Calculated properties

With HISS, we obtain for the (100) surface of Co3Pt4Ni2 [C2/m] (7.8 Å film) a computed band-gap energy of 0.00 eV. Calculations on RhLaBa2O6(110) [Fm-3m, #225] (9.0 Å film) with r2SCAN+D3(BJ) yield a computed band-gap energy of 0.00 eV.